{"compound": "Zr5Ga2C3", "space_group": "R-3m", "system": "interstitial Ga", "method": "r²SCAN", "relaxation volume Ω_rel of an interstitial gallium atom [Å^3]": 6.6, "difference in total cell magnetic moment (with minus without one interstitial Ga atom) [μB]": 0.00}
{"compound": "MgTa2N4", "space_group": "Cmcm", "system": "Ga at an interstitial site (Ga_{i})", "method": "r²SCAN", "relaxation volume Ω_rel of an interstitial gallium atom [Å^3]": 14.6, "difference in total cell magnetic moment (with minus without one interstitial Ga atom) [μB]": 0.00}